- TiSi2 in Fddd, dissolved Mg, rich limits set by the pure elements or spontaneous vacancies, ignoring other compounds: RPBE on r2SCAN geometries (remark: the same calculation in r2SCAN missed its lab check) equilibrium E_a for Si-vacancy-assisted diffusion from the ground-state site, Ti-rich 2.17 eV, activation energy for Si-vacancy-mediated diffusion at equilibrium under Si-rich conditions, referenced to the most stable site 3.16 eV